Q: What does RPBE//rev-vdW-DF2 give for RuH(PF3)2 adsorbed on Ru(0001) (remark: the same calculation in rev-vdW-DF2 missed its lab check; a bond is so stretched that an adsorbate may be little more than its pieces; a ligand is bound by another atom than usual; some starts fell apart, so it may be short-lived)?
A: The formation energy relative to Ru(s), HF(g), PH3(g) and H2(g) is -2.97 eV.